Calculated properties

We ran ωB97X-D3(BJ) on gaseous Ni(CO)2(CNMe)⁺ (doublet, cation of: dicarbonyl(methyl isocyanide)nickel) and found that its ZPVE is 1.719 eV.

We ran ωB97X-D3(BJ) on gaseous ReMe (name: methylrhenium) and found that its ZPVE is 0.941 eV, its harmonic wavenumber of the lowest-frequency vibration is 586 cm^-1 and its maximum harmonic vibrational wavenumber is 3111 cm^-1.

When gaseous TiCl2(NMe2)2⁻ (doublet, anion of: dichlorobis(dimethylamido)titanium) is calculated with ωB97X-D3(BJ), the ZPVE is 4.484 eV.

We ran ωB97X-D3(BJ) on gaseous Ge(NHMe)(NEtMe) (name: (ethylmethylamido)(methylamido)germanium) and found that its ZPVE is 4.515 eV.

When gaseous RuF(NH2) (name: amidofluororuthenium) is calculated with ωB97X-D3(BJ), the ZPVE is 0.698 eV, the harmonic wavenumber of the lowest-frequency vibration is 94 cm^-1 and the maximum harmonic vibrational wavenumber is 3668 cm^-1.

When gaseous MoCp(OMe)⁺ (quartet, cation of: (cyclopentadienyl)(methoxo)molybdenum) is calculated with ωB97X-D3(BJ), the ZPVE is 3.480 eV.

We ran ωB97X-D3(BJ) on gaseous SiCl4(PMe3) (name: tetrachloro(trimethylphosphine)silicon) and found that its ZPVE is 3.357 eV.

We ran ωB97X-D3(BJ) on gaseous Ga(OH)2⁻ (singlet, anion of: dihydroxogallium) and found that its ZPVE is 0.696 eV, its harmonic wavenumber of the lowest-frequency vibration is 208 cm^-1 and its maximum harmonic vibrational wavenumber is 3886 cm^-1.

We ran ωB97X-D3(BJ) on gaseous MoH6⁻ (doublet, anion of: molybdenum hexahydride) and found that its ZPVE is 1.035 eV, its harmonic wavenumber of the lowest-frequency vibration is 334 cm^-1 and its maximum harmonic vibrational wavenumber is 1944 cm^-1.

When gaseous NiCp(OH) (name: (cyclopentadienyl)(hydroxo)nickel) is calculated with ωB97X-D3(BJ), the ZPVE is 2.647 eV.

We ran ωB97X-D3(BJ) on gaseous AlMe2(SiCl3)⁺ (doublet, rearranged, cation of: dimethyl(trichlorosilyl)aluminium) and found that its ZPVE is 2.122 eV.

We ran ωB97X-D3(BJ) on gaseous MgH(NH2)⁻ (doublet, anion of: amidohydridomagnesium) (remark: the ion is at best metastable) and found that its ZPVE is 0.749 eV, its harmonic wavenumber of the lowest-frequency vibration is 238 cm^-1 and its maximum harmonic vibrational wavenumber is 3634 cm^-1.

We ran ωB97X-D3(BJ) on gaseous Cu(CNMe) (name: (methyl isocyanide)copper) and found that its ZPVE is 1.272 eV, its harmonic wavenumber of the lowest-frequency vibration is 62 cm^-1 and its maximum harmonic vibrational wavenumber is 3179 cm^-1.

We ran ωB97X-D3(BJ) on gaseous Zn(SH)⁻ (singlet, anion of: (sulfanyl)zinc) and found that its ZPVE is 0.206 eV.

We ran ωB97X-D3(BJ) on gaseous H2CN (name: methaniminyl radical) and found that its ZPVE is 0.694 eV.

When gaseous PbI4⁻ (doublet, anion of: lead tetraiodide) is calculated with ωB97X-D3(BJ), the ZPVE is 0.047 eV, the harmonic wavenumber of the lowest-frequency vibration is 25 cm^-1 and the maximum harmonic vibrational wavenumber is 160 cm^-1.

When gaseous IrH(chd)⁻ (doublet, anion of: (1,3-cyclohexadiene)hydridoiridium) is calculated with ωB97X-D3(BJ), the ZPVE is 3.500 eV.

We ran ωB97X-D3(BJ) on gaseous SiCl3(NiPr2)⁻ (doublet, anion of: trichloro(diisopropylamino)silane) and found that its ZPVE is 5.465 eV.

We ran ωB97X-D3(BJ) on gaseous SH(OEt)⁻ (doublet, anion of: ethoxohydridosulfur) and found that its ZPVE is 2.050 eV.

When gaseous ZrF4(py) (name: tetrafluoro(pyridine)zirconium) is calculated with ωB97X-D3(BJ), the ZPVE is 2.725 eV.

When gaseous AsCl2⁺ (singlet, cation of: arsenic dichloride) is calculated with ωB97X-D3(BJ), the ZPVE is 0.076 eV.

When gaseous MnO3Cl (name: chlorotrioxomanganese) is calculated with ωB97X-D3(BJ), the ZPVE is 0.338 eV, the harmonic wavenumber of the lowest-frequency vibration is 234 cm^-1 and the maximum harmonic vibrational wavenumber is 1122 cm^-1.

We ran ωB97X-D3(BJ) on gaseous W(NH2)⁻ (quintet, anion of: amidotungsten) and found that its ZPVE is 0.624 eV.

We ran ωB97X-D3(BJ) on gaseous TiO (name: titanium monoxide) and found that its ZPVE is 0.068 eV and its harmonic vibrational frequency is 1090 cm^-1.

When gaseous Mn(MeCp)(CO)2⁻ (doublet, anion of: dicarbonyl(methylcyclopentadienyl)manganese) is calculated with ωB97X-D3(BJ), the ZPVE is 3.485 eV.

When gaseous Rh(EtCp)⁺ (doublet, cation of: (ethylcyclopentadienyl)rhodium) is calculated with ωB97X-D3(BJ), the ZPVE is 3.827 eV.

We ran ωB97X-D3(BJ) on gaseous Co(NH2)⁺ (quartet, cation of: amidocobalt) and found that its ZPVE is 0.660 eV.

When gaseous AsCl2(NEt2) (name: dichloro(diethylamino)arsine) is calculated with ωB97X-D3(BJ), the ZPVE is 3.907 eV.

We ran ωB97X-D3(BJ) on gaseous Ru(C4H6)(CO)3⁻ (doublet, rearranged, anion of: (butadiene)tricarbonylruthenium) and found that its ZPVE is 3.008 eV.

When gaseous OsO⁻ (quartet, anion of: osmium monoxide) is calculated with ωB97X-D3(BJ), the ZPVE is 0.059 eV and the harmonic vibrational frequency is 951 cm^-1.

We ran ωB97X-D3(BJ) on gaseous Mo(EtCp)(CO)(NO) (name: carbonyl(ethylcyclopentadienyl)(nitrosyl)molybdenum) and found that its ZPVE is 4.324 eV.

We ran ωB97X-D3(BJ) on gaseous SbBr⁺ (doublet, cation of: antimony monobromide) and found that its ZPVE is 0.021 eV and its harmonic vibrational frequency is 335 cm^-1.